Calculated properties

According to HLE17, a (110) slab of cubic AlPtRhMn (space group F-43m) (4.3 Å thick layer) has a magnetic moment per atom of 1.17 μB per atom.
At the PBEsol+SOC level, the (11-20) surface of LiErS2 (space group R-3m) (3.9 Å film) shows a magnetic moment per atom of 0.71 μB per atom.